Computed values

compound & case & method & remark & segregation energy from a substitutional site in bulk Si (negative if bound) (most stable site) [eV] \\
\hline
Au substituting for Si at the Σ19 (331)[1-10] symmetric tilt grain boundary in diamond-cubic Si & charge number 0, interfacial solute concentration of one atom per 0.97 nm^2 & hybrid DFT (HSE06) & not checked against measurements & -0.68 \\